r2SCAN meta-GGA predicts that K4InO3 (P-1) has a mean Bader basin volume V_Bader of K of 21.6 Å³, a mean Bader basin volume V_Bader of In of 21.5 Å³ and a mean Bader basin volume V_Bader of O of 20.7 Å³.
r2SCAN+U shifted to the HSE06 gap predicts that MgV3O(PO4)3 (P21) has a refractive index (589 nm, 29° from c) of 1.78, a n(589 nm) at 39° from the a axis of 1.94 and a refractive index along the b axis at 589 nm of 1.97.
r2SCAN+U shifted to the HSE06 gap predicts that SrMgVF6 (P-31c) has a long-wavelength refractive index of 1.44, a high-frequency relative permittivity of 2.07, a n(589 nm) of 1.45, a zero-frequency electronic birefringence Δn(0) of 0.001, an optical birefringence at 589 nm of 0.001 and an Abbe coefficient of 87.
r2SCAN meta-GGA gives MgRuRhSn (F-43m) a rigidity modulus of 98.2 GPa, an E of 248 GPa, a ν of 0.26, a volumetric mass density of 9.32 g/cm³, a bulk modulus −V(∂P/∂V) of 172 GPa and a universal elastic anisotropy index of 0.06.
r2SCAN+rVV10 predicts that RbCu3Se2 (P-3m1) has an E_above_hull of 76 meV atom⁻¹, a crystal binding energy relative to isolated atoms of 3.57 eV atom⁻¹ and a volumetric mass density of 4.60 g/cm³.
r2SCAN meta-GGA predicts that Ca3Y5 (P4/mmm) has an average volume per atom of 36.9 A^3/atom.
r2SCAN meta-GGA gives CaLa3Zn2 (P4/mmm) a colour parameter L* of 82, a CIELAB a* (+ red, − green) of 2, a CIELAB yellow-blue coordinate b* of -2 and a colour coordinate C* (CIELAB) of 2.
r2SCAN meta-GGA gives MnFe2Zn (P4/mmm) an average volume per atom of 12.9 A^3/atom.
r2SCAN meta-GGA gives Pd6AuIn (P-6m2) an elastic stiffness constant C11 of 217 GPa, an elastic stiffness constant C12 of 167 GPa, an elastic stiffness constant C13 of 119 GPa, an elastic stiffness constant C33 of 266 GPa and an elastic stiffness constant C44 of 32.3 GPa.
r2SCAN meta-GGA predicts that Ag2Zn9In (R-3m) has a formation energy per atom of 0.02 eV atom⁻¹.
r2SCAN meta-GGA predicts that Sr2MgIr2 (Immm) has a mean interband ε″ (800–2500 nm) of 17.
r2SCAN meta-GGA predicts that CaYbH2Cl2 (P4mm) has an average Ca Bader charge of 1.54 e, an average Yb Bader charge of 1.55 e, an average H Bader charge of -0.72 e and an average Cl Bader charge of -0.83 e.
r2SCAN + SOC gives Be2SeS (P-4m2) a split-off energy Δso of 0.29 eV, a valence-band spin-splitting energy of 0.00 meV and a conduction band spin-splitting energy of 0.00 meV.
r2SCAN meta-GGA gives Ca2ScInO (P4/mmm) a density of electronic states at εF of 0.13 per eV per atom.
r2SCAN+rVV10 predicts that PtRh2Te6 (P-31m) has a colour parameter L* of 80, a CIELAB a* (+ red, − green) of 0.00, a CIELAB yellow-blue coordinate b* of -1 and a colour coordinate C* (CIELAB) of 1.
r2SCAN meta-GGA predicts that Hf3Pd2ZnAl3 (P-62m) has a colour parameter L* of 80, a CIELAB a* (+ red, − green) of 5, a CIELAB yellow-blue coordinate b* of -1 and a colour coordinate C* (CIELAB) of 6.
r2SCAN meta-GGA gives Ca2MnNi4Ge3 (P-4m2) a Drude plasma frequency of 3.12 eV, an rms electron group velocity at EF of 3.51 ×10⁵ m/s, a product of electrical resistivity ρ and carrier mean free path λ of 18.4 ×10⁻¹⁶ Ω m², a smallest principal plasma frequency of 1.52 eV, an ωp,max of 3.67 eV and a best-axis ρλ of 13.4 ×10⁻¹⁶ Ω m².
r2SCAN meta-GGA gives BaIn2Si3O10 (P21/m) a me* (5° from [001]) of 0.41 m_e and an electron mass transverse to that direction of 0.46 m_e.
r2SCAN meta-GGA gives CaMg2Zn2Sn2 (R-3m) a Drude plasma frequency of 3.45 eV, an rms electron group velocity at EF of 7.74 ×10⁵ m/s, a product of electrical resistivity ρ and carrier mean free path λ of 34.1 ×10⁻¹⁶ Ω m², a smallest principal plasma frequency of 2.56 eV, an ωp,max of 3.82 eV and a best-axis ρλ of 29.0 ×10⁻¹⁶ Ω m².
r2SCAN meta-GGA predicts that Y3Sc3IrSi2 (P-62m) has an ε1 at 633 nm of 0.36 and an ε″(633 nm) of 12.
r2SCAN meta-GGA predicts that Ho2RhSi3 (P63/mmc) has an interband imaginary permittivity ε″ at 3 eV of 14 and an interband imaginary permittivity ε″ at 5 eV of 9.8.
r2SCAN meta-GGA predicts that Mg3Cr2Al18 (Fd-3m) has an average Mg Bader charge of 1.51 e, an average Cr Bader charge of -1.47 e and an average Al Bader charge of -0.09 e.
r2SCAN meta-GGA predicts that Sc3P2Te (P63/mmc) has a colour parameter L* of 65, a CIELAB a* (+ red, − green) of -2, a CIELAB yellow-blue coordinate b* of -5 and a colour coordinate C* (CIELAB) of 5.
r2SCAN meta-GGA gives Rb3Sr2PtO6 (C2/m) an E_above_hull of 62 meV atom⁻¹, a crystal binding energy relative to isolated atoms of 4.11 eV atom⁻¹, a volumetric mass density of 5.80 g/cm³ and a SOC-corrected formation energy of -1.752 eV atom⁻¹.